{"compound": "monoclinic NaTl2TaO4 (sodium thallium tantalum oxide)", "space_group": "No. 8", "method": "N12", "m_e* [m_0]": 0.66}
{"compound": "Au3AlRh2S6", "space_group": "C2/m", "method": "r²SCAN", "m_e* [m_0]": 0.55}
{"compound": "Be3MgCd2Se6", "space_group": "C2", "method": "TM", "m_e* [m_0]": 0.20}
{"compound": "cubic Sr4H3F5", "space_group": "No. 215", "method": "EV93", "remark": "doubtful", "m_e* [m_0]": 2.52}
{"compound": "orthorhombic BeCd2S2Se", "space_group": "No. 44", "method": "r²SCAN", "m_e* [m_0]": 0.19}
{"compound": "Cd4Zn3Te7", "space_group": "R3m", "method": "r²SCAN", "m_e* [m_0]": 0.10}
{"compound": "orthorhombic Hf2NbIrO8 (hafnium niobium iridium oxide)", "space_group": "No. 35", "method": "r²SCAN", "remark": "doubtful", "m_e* [m_0]": 0.72}
{"compound": "orthorhombic In3AlPSb3", "space_group": "No. 38", "method": "HSE06", "m_e* [m_0]": 0.05}
{"compound": "triclinic HgZn4Te3S2", "space_group": "No. 1", "method": "PBEsol", "m_e* [m_0]": 0.09}
{"compound": "monoclinic MgV2I6 (magnesium vanadium iodide)", "space_group": "No. 12", "method": "HSE06+D3(BJ)", "remark": "doubtful", "m_e* [m_0]": 0.59}
{"compound": "rhombohedral ordered Mg0.8Zn0.2S", "space_group": "No. 160", "method": "PBEsol", "m_e* [m_0]": 0.23}
{"compound": "half-Heusler HfNiPb", "method": "r²SCAN", "m_e* [m_0]": 0.52}
{"compound": "rhombohedral ordered Cd0.25Zn0.75O", "space_group": "No. 166", "method": "HLE16", "m_e* [m_0]": 0.24}
{"compound": "InGa3Al2P6", "space_group": "P3m1", "method": "r2SCAN+D4", "m_e* [m_0]": 0.35}
{"compound": "monoclinic MgCuF4 (magnesium copper fluoride)", "space_group": "No. 14", "method": "PBEsol", "remark": "doubtful", "m_e* [m_0]": 4.90}
{"compound": "orthorhombic SrLuAgS3 (strontium lutetium silver sulfide)", "space_group": "No. 63", "method": "PBEsol", "m_e* [m_0]": 0.65}
{"compound": "orthorhombic CsLiAg2Br4 (cesium lithium silver bromide)", "space_group": "No. 23", "method": "mBEEF", "m_e* [m_0]": 0.55}
{"compound": "orthorhombic KMg2InSe2S2", "space_group": "No. 42", "method": "LDA", "m_e* [m_0]": 0.20}
{"compound": "YSc2GaN4", "space_group": "Cmmm", "method": "r²SCAN", "m_e* [m_0]": 0.29}
{"compound": "monoclinic K3NaH2O2Cl2", "space_group": "No. 6", "method": "PBEsol", "m_e* [m_0]": 0.45}
{"compound": "trigonal KNaCu2Se2 (potassium sodium copper selenide)", "space_group": "No. 164", "method": "r²SCAN", "m_e* [m_0]": 0.11}
{"compound": "triclinic Cs2Hg3Hf2S8 (cesium mercury hafnium sulfide)", "space_group": "No. 2", "method": "HSE12s", "m_e* [m_0]": 0.51}
{"compound": "monoclinic Li2NaInI4 (lithium sodium indium iodide)", "space_group": "No. 10", "method": "MVS", "m_e* [m_0]": 0.42}
{"compound": "MgCu2SnTe4", "space_group": "I-42m", "method": "r2SCAN+rVV10", "remark": "doubtful", "m_e* [m_0]": 0.08}
{"compound": "cubic Nb-Co-Pb compound NbCoPb", "space_group": "No. 216", "method": "LDA", "m_e* [m_0]": 1.26}
{"compound": "Na2CuBi", "space_group": "Cmcm", "method": "r²SCAN", "m_e* [m_0]": 0.39}
{"compound": "tetragonal Cu2CrS4 (copper chromium sulfide)", "space_group": "No. 111", "method": "LDA", "remark": "doubtful: the gap is so narrow that the bands may be inverted", "m_e* [m_0]": 1.68}
{"compound": "monoclinic Ba5SrSe2Te4", "space_group": "No. 12", "method": "PBEsol", "remark": "doubtful", "m_e* [m_0]": 0.37}
{"compound": "triclinic Hf2NbV5S12 (hafnium niobium vanadium sulfide)", "space_group": "No. 1", "method": "PBEsol", "m_e* [m_0]": 0.89}
{"compound": "trigonal InSb3N2As2", "space_group": "No. 156", "method": "HSE12", "remark": "doubtful: it relaxed to a cell whose proportions differ from the given one's by over 8%", "m_e* [m_0]": 0.54}
{"compound": "trigonal Cs2LiRhCl6 (cesium lithium rhodium chloride)", "space_group": "No. 164", "method": "HSE06", "remark": "doubtful", "m_e* [m_0]": 1.84}
{"compound": "tetragonal CsRbMg2P2 (cesium rubidium magnesium phosphide)", "space_group": "No. 99", "method": "r²SCAN", "m_e* [m_0]": 0.44}